Calculated properties

substitutional W on the Ni site at the Σ5(210)[001] symmetric tilt grain boundary of CsCl-type NiAl, 5.45 solute atoms per nm² by r2SCAN + Landauer transport (remark: this method missed its lab check on pure metals' clean boundaries; the solute changed the boundary's structure; may not be converged) -> added area-specific resistance vs. the undoped boundary 0.911 fΩ m², resistance-area product 1.73 fΩ m², mean probability of electron backscattering at the interface 63.7 %, Landauer conductance per unit cross-sectional area 0.3688 ×10¹⁵ S/m²
Σ9(221)[1$\bar{1}$0] STGB in CsCl-type RuAl with P substituted for Ru, 1.25 solute atoms per nm² by r2SCAN + Landauer transport (remark: this method missed its lab check on pure metals' clean boundaries; may not be converged) -> added area-specific resistance vs. the undoped boundary 0.274 fΩ m², resistance-area product 1.12 fΩ m², mean probability of electron backscattering at the interface 60.8 %, Landauer conductance per unit cross-sectional area 0.5404 ×10¹⁵ S/m²
Mg-containing symmetric tilt CSL boundary Σ13 (510)[001] in fcc-Al, substituting for Al, 0.82 solute atoms per nm² by LAK + Landauer transport (remark: the same calculation in r2SCAN missed its lab check on pure metals' clean boundaries; may not be converged) -> added area-specific resistance vs. the undoped boundary 0.007 fΩ m², resistance-area product 0.312 fΩ m², mean probability of electron backscattering at the interface 30.8 %, Landauer conductance per unit cross-sectional area 0.9887 ×10¹⁵ S/m²
Cu-decorated Σ3(112)/[1$\bar{1}$0] STGB in fcc-Rh, substituting for Rh, 2.83 solute atoms per nm² by r2SCAN + Landauer transport (remark: this method missed its lab check on pure metals' clean boundaries; may not be converged) -> added area-specific resistance vs. the undoped boundary 0.078 fΩ m², resistance-area product 0.446 fΩ m², mean probability of electron backscattering at the interface 50.8 %, Landauer conductance per unit cross-sectional area 1.139 ×10¹⁵ S/m²
Mo substituting for Cu at the Σ5 (310)[001] symmetric tilt grain boundary in θ-CuAl2, 1.1 solute atoms per nm² by PBEsol + Landauer transport (remark: the same calculation in r2SCAN missed its lab check on pure metals' clean boundaries; may include another fault beside the boundary; a lower, rearranged form isn't counted; may not be converged) -> added area-specific resistance vs. the undoped boundary 0.317 fΩ m², resistance-area product 0.764 fΩ m², mean probability of electron backscattering at the interface 42.2 %, Landauer conductance per unit cross-sectional area 0.5526 ×10¹⁵ S/m²
Zn at the Σ5 (310)[001] symmetric tilt grain boundary of Ir (fcc), substituting for Ir, 1.07 solute atoms per nm² by LAK + Landauer transport (remark: the same calculation in r2SCAN missed its lab check on pure metals' clean boundaries; may not be converged) -> added area-specific resistance vs. the undoped boundary 0.003 fΩ m², resistance-area product 0.823 fΩ m², mean probability of electron backscattering at the interface 62.4 %, Landauer conductance per unit cross-sectional area 0.7579 ×10¹⁵ S/m²
Mn-for-Ni substitution at the (111) twin boundary of MnP-structure NiSi, 2.63 solute atoms per nm² by r2SCAN + Landauer transport (remark: this method missed its lab check on pure metals' clean boundaries; what a magnetic solute adds depends strongly on the functional; may not be converged) -> added area-specific resistance vs. the undoped boundary 0.3 fΩ m², resistance-area product 1.85 fΩ m², mean probability of electron backscattering at the interface 53.1 %, Landauer conductance per unit cross-sectional area 0.2870 ×10¹⁵ S/m²
Ag at the Σ3 STGB (boundary plane (111), tilt axis [1$\bar{1}$0]) in bcc W, substituting for W, 5.75 solute atoms per nm² by PBEsol + Landauer transport (remark: the same calculation in r2SCAN missed its lab check on pure metals' clean boundaries; may not be converged) -> added area-specific resistance vs. the undoped boundary 0.29 fΩ m², resistance-area product 1.70 fΩ m², mean probability of electron backscattering at the interface 61.3 %, Landauer conductance per unit cross-sectional area 0.3601 ×10¹⁵ S/m²
substitutional Ta on Al sites at the Σ5 (310)[001] STGB in L1₂ Al$_3$Sc, 1.89 solute atoms per nm² by PBEsol + Landauer transport (remark: the same calculation in r2SCAN missed its lab check on pure metals' clean boundaries; may not be converged) -> added area-specific resistance vs. the undoped boundary 0.050 fΩ m², resistance-area product 1.80 fΩ m², mean probability of electron backscattering at the interface 51.2 %, Landauer conductance per unit cross-sectional area 0.2836 ×10¹⁵ S/m²
cobalt at the (21$\bar{3}$1) twin interface in hexagonal close-packed ruthenium, substituting for Ru, 3.21 solute atoms per nm² by PBEsol + Landauer transport (remark: the same calculation in r2SCAN missed its lab check on pure metals' clean boundaries; what a magnetic solute adds depends strongly on the functional; the functionals differ on the solute's moment; may not be converged; its magnetic state is unsure) -> added area-specific resistance vs. the undoped boundary -0.001 fΩ m², resistance-area product 0.766 fΩ m², mean probability of electron backscattering at the interface 53.6 %, Landauer conductance per unit cross-sectional area 0.6995 ×10¹⁵ S/m²
substitutional Ta on Ti sites at the (131) twin boundary in C54 TiSi$_2$, 2.74 solute atoms per nm², with a the shortest axis and c the longest by LAK + Landauer transport (remark: the same calculation in r2SCAN missed its lab check on pure metals' clean boundaries; the solute hardly binds there; the solute's site lies off the boundary plane; may not be converged) -> added area-specific resistance vs. the undoped boundary 0.11 fΩ m², resistance-area product 2.02 fΩ m², mean probability of electron backscattering at the interface 56.0 %, Landauer conductance per unit cross-sectional area 0.2765 ×10¹⁵ S/m²